Simulation summary

Q: What does r2SCAN+U give for MnVP2O7 (C2)?
A: The rms displacement at 298 K (P, a) is 0.067 Å, the rms displacement at 298 K (P, b) is 0.075 Å, the rms displacement at 298 K (P, c) is 0.068 Å, the rms displacement at 298 K (O, a) is 0.101 Å, the rms displacement at 298 K (O, b) is 0.104 Å and the rms displacement at 298 K (O, c) is 0.100 Å.

Q: What does r²SCAN give for InBiO3 (Pnma)?
A: The rms displacement at 298 K (Bi, a) is 0.076 Å, the rms displacement at 298 K (Bi, b) is 0.097 Å, the rms displacement at 298 K (Bi, c) is 0.074 Å, the rms displacement at 298 K (In, a) is 0.068 Å, the rms displacement at 298 K (In, b) is 0.066 Å and the rms displacement at 298 K (In, c) is 0.070 Å.

Q: What does r²SCAN give for HfSc2MnS6 (R3)?
A: The rms displacement at 298 K (Mn, c) is 0.112 Å, the rms displacement at 298 K (Mn, perpendicular to c) is 0.106 Å, the rms displacement at 298 K (Sc, c) is 0.089 Å, the rms displacement at 298 K (Sc, perpendicular to c) is 0.090 Å, the rms displacement at 298 K (Hf, c) is 0.082 Å and the rms displacement at 298 K (Hf, perpendicular to c) is 0.085 Å.

Task: estimate the r²SCAN result for BaGe2F6 (C2/c).
Answer: rms displacement at 298 K (Ba, a) 0.120 Å, rms displacement at 298 K (Ba, b) 0.127 Å, rms displacement at 298 K (Ba, c) 0.118 Å, rms displacement at 298 K (Ge, a) 0.126 Å, rms displacement at 298 K (Ge, b) 0.166 Å and rms displacement at 298 K (Ge, c) 0.145 Å

Q: What does r²SCAN give for K2BeC4O8 (Pnma)?
A: The rms displacement at 298 K (C, a) is 0.127 Å, the rms displacement at 298 K (C, b) is 0.128 Å, the rms displacement at 298 K (C, c) is 0.121 Å, the rms displacement at 298 K (O, a) is 0.146 Å, the rms displacement at 298 K (O, b) is 0.152 Å and the rms displacement at 298 K (O, c) is 0.139 Å.

Task: estimate the r²SCAN result for Mo3La2O12 (C2/c).
Answer: rms displacement at 298 K (O, a) 0.116 Å, rms displacement at 298 K (O, b) 0.121 Å and rms displacement at 298 K (O, c) 0.116 Å

Q: What does r²SCAN give for Rh3InSnSe2 (R-3m)?
A: The rms displacement at 298 K (Rh, c) is 0.125 Å, the rms displacement at 298 K (Rh, perpendicular to c) is 0.084 Å, the rms displacement at 298 K (In, c) is 0.101 Å, the rms displacement at 298 K (In, perpendicular to c) is 0.082 Å, the rms displacement at 298 K (Sn, c) is 0.074 Å and the rms displacement at 298 K (Sn, perpendicular to c) is 0.098 Å.

Q: What does r²SCAN give for PuNi3-type Ni3Y?
A: The rms displacement at 298 K (Y, c) is 0.080 Å, the rms displacement at 298 K (Y, perpendicular to c) is 0.081 Å, the rms displacement at 298 K (Ni, c) is 0.075 Å and the rms displacement at 298 K (Ni, perpendicular to c) is 0.080 Å.

Q: What does r²SCAN give for calcio-olivine (Ca2SiO4)?
A: The rms displacement at 298 K (Ca, a) is 0.086 Å, the rms displacement at 298 K (Ca, b) is 0.078 Å, the rms displacement at 298 K (Ca, c) is 0.079 Å, the rms displacement at 298 K (Si, a) is 0.072 Å, the rms displacement at 298 K (Si, b) is 0.069 Å and the rms displacement at 298 K (Si, c) is 0.060 Å.

Q: What does r2SCAN+U give for NiMgO2 (P4/mmm)?
A: The rms displacement at 298 K (Mg, c) is 0.064 Å, the rms displacement at 298 K (Mg, perpendicular to c) is 0.063 Å, the rms displacement at 298 K (Ni, c) is 0.057 Å, the rms displacement at 298 K (Ni, perpendicular to c) is 0.058 Å, the rms displacement at 298 K (O, c) is 0.064 Å and the rms displacement at 298 K (O, perpendicular to c) is 0.064 Å.

Q: What does r2SCAN+rVV10 give for RbBi2Br7 (P-1)?
A: The rms displacement at 298 K (Rb, a) is 0.294 Å, the rms displacement at 298 K (Rb, b) is 0.257 Å, the rms displacement at 298 K (Rb, c) is 0.237 Å, the rms displacement at 298 K (Bi, a) is 0.164 Å, the rms displacement at 298 K (Bi, b) is 0.173 Å and the rms displacement at 298 K (Bi, c) is 0.153 Å.

Q: What does r²SCAN give for Ag2LaO4 (C2/c)?
A: The rms displacement at 298 K (Ag, a) is 0.080 Å, the rms displacement at 298 K (Ag, b) is 0.068 Å, the rms displacement at 298 K (Ag, c) is 0.080 Å, the rms displacement at 298 K (La, a) is 0.077 Å, the rms displacement at 298 K (La, b) is 0.071 Å and the rms displacement at 298 K (La, c) is 0.076 Å.

Q: What does r²SCAN give for InPdY (P-62m)?
A: The rms displacement at 298 K (Y, c) is 0.087 Å, the rms displacement at 298 K (Y, perpendicular to c) is 0.096 Å, the rms displacement at 298 K (Pd, c) is 0.101 Å, the rms displacement at 298 K (Pd, perpendicular to c) is 0.094 Å, the rms displacement at 298 K (In, c) is 0.102 Å and the rms displacement at 298 K (In, perpendicular to c) is 0.090 Å.

Q: What does r²SCAN give for CdBeO2 (Pna21)?
A: The rms displacement at 298 K (O, a) is 0.081 Å, the rms displacement at 298 K (O, b) is 0.076 Å and the rms displacement at 298 K (O, c) is 0.079 Å.

Q: What does r²SCAN give for AlInCu2S4 (I-4)?
A: The rms displacement at 298 K (Cu, c) is 0.124 Å, the rms displacement at 298 K (Cu, perpendicular to c) is 0.127 Å, the rms displacement at 298 K (In, c) is 0.097 Å, the rms displacement at 298 K (In, perpendicular to c) is 0.100 Å, the rms displacement at 298 K (Al, c) is 0.090 Å and the rms displacement at 298 K (Al, perpendicular to c) is 0.092 Å.

Task: estimate the r2SCAN+U result for CrAlNiO4 (P41).
Answer: rms displacement at 298 K (O, c) 0.065 Å and rms displacement at 298 K (O, perpendicular to c) 0.066 Å